Formula, Case, Functional, Remark, Segregation energy from interstitial solution in bulk silicon to the energetically most favourable site (negative if bound) [eV]
interstitial H at the Σ3 (112)[1-10] symmetric tilt grain boundary in diamond-cubic Si, "charge 0, one solute atom per 1.45 nm²", DFT (r2SCAN), not checked against measurements, -0.69